First-principles data

Hf2Ti3NbN6 (P-6m2) was studied in r2SCAN, where its D_calc equals 9.008 g/cm3, its average nearest-neighbor distance ⟨dNN⟩ equals 2.171 Å, its lattice constant a equals 3.010 Å, its c equals 15.91 Å and its average of the 6 shortest interatomic distances from the Ti site equals 2.152 Å.